DFT-HSE06 gives orthorhombic ScSbO4 (#65) an enthalpy of formation of -2.4 eV per atom.